1. Ni12In6TaTe12 in P21/m: DFT-HSE06 computed bandgap energy 0.0 eV
2. O13V12 in R-3: DFT-r2SCAN largest atomic magnetic moment 1.88 Bohr magnetons, magnetization 0.00 T, energetic preference for ferromagnetism over the lowest-lying alternative ordering -318 meV per magnetic atom
3. Ga2Mg2S3Te2 in P-3m1: r²SCAN+rVV10 mean atomic volume 24 Å³ per atom
4. B2GeMgO6 in R-3: DFT-r2SCAN ρ 4.10 g/cm³, decomposition energy (negative if stable) -3 meV/atom, cohesive energy per atom 5.98 eV per atom
5. Ni6Mo2As2O17 in R32: r²SCAN+U+rVV10 mean atomic volume 11 Å³ per atom
6. ordered Ge0.5Si0.5O2 in P3121, (01-12) slab: DFT-r2SCAN valence band maximum below the vacuum level 8.3 eV
7. SbSrTh in P4/nmm: r²SCAN+rVV10 magnetic moment per atom 0.0 Bohr magnetons per atom
8. SSc3Te in P21/m, (001) slab: DFT-r2SCAN γ_surf 0.9 J m⁻²
9. Mg5Cu4Ge in P321: DFT-r2SCAN mean atomic volume 16 Å³ per atom
10. BaGaO6SbSr in F-43m: r²SCAN+rVV10 magnetic moment per atom 0.0 Bohr magnetons per atom
11. CaLa5N21OSi12 in P1: r²SCAN+U ΔSCF, scaled to measurement predicted lowest Ce³⁺ 4f → 5d excitation energy 2.84 eV
12. Bi5LaS12Sb2 in P21/m: r²SCAN+rVV10 enthalpy of formation -0.7 eV per atom
13. cadmium gallium selenide in R3: r²SCAN+rVV10 computed bandgap energy 1.9 eV [lab value: CdGa2Se4 (I-4): band gap 2.43 eV (single crystal, photoelectric measurements)]
14. TaAgAl in P2/m: DFT-r2SCAN enthalpy of formation -0.1 eV per atom
15. BFeGa in Pmma: DFT-r2SCAN largest atomic magnetic moment 1.71 Bohr magnetons, magnetization 0.00 T, abs((N_↑ − N_↓)/(N_↑ + N_↓)) at EF 0.00 %, energetic preference for ferromagnetism over the lowest-lying alternative ordering -17 meV per magnetic atom
16. GeNiTa in Pnma: DFT-r2SCAN bulk elastic modulus 218 GPa
17. AlIPo in Pmn21, (010) slab: r²SCAN+rVV10 valence band maximum below the vacuum level 6.0 eV
18. Al2Co3Y in P6222: DFT-r2SCAN ρ 5.84 g/cm³, decomposition energy (negative if stable) 83 meV/atom, cohesive energy per atom 4.56 eV per atom, N(EF) 0.81 per eV per atom
19. In7MgRb2 in P-4m2: r²SCAN+rVV10 weighted surface energy γ̄ (Wulff shape) 0.62 J m⁻², percentage of total facet area from the dominant form in the equilibrium morphology 27 %, Wulff shape flatness 1, particle elongation (Gibbs–Wulff construction) 1.07, equilibrium morphology sphericity 0.96, formation energy E_f of 5 nm NPs -0.067 eV per atom
20. Mg2ZrSn2Se8 in P212121: DFT-r2SCAN magnetic moment per atom 0.0 Bohr magnetons per atom
21. MgZn3TeS3 in Cm: r²SCAN+rVV10 mean atomic volume 22 Å³ per atom
22. Sm3Sc(HO2)(SeO4)4(OH)3·4H2O in P1, (110) slab: r²SCAN+rVV10 γ_surf 0.5 J m⁻²
23. Rb2RuBr6 in Fm-3m: DFT-HSE06 computed bandgap energy 1.6 eV
24. As10Ga8Mg3 in P3m1: DFT-r2SCAN mean atomic volume 23 Å³ per atom